Simulation summary

[DFT (PBE)] Mg7V in I4/mmm, biaxially strained by -2.4% in the (110) plane: net spin moment = 0.00 μB/atom
[PBE+U] CdV2P4O14 in P-1: net spin moment = 0.19 μB/atom
[PBE+D3(BJ)] Mo2S8VW in P-6m2: net spin moment = 0.07 μB/atom
[DFT (PBEsol)] Ag2MnS4Sn in I-42m, biaxially strained by -2% in the (001) plane: net spin moment = 0.62 μB/atom
[BLYP] FePd6Pt in P4/mmm: net spin moment = 0.63 μB/atom
[DFT (PBEsol)] Co9FeMnPt in P3m1: net spin moment = 1.60 μB/atom
[r2SCAN meta-GGA] Cr2F2GeO4 in Pnma (remark: not the ground state): net spin moment = 0.67 μB/atom
[r2SCAN meta-GGA] Ba4Co6O16Se in Fmm2: net spin moment = 0.00 μB/atom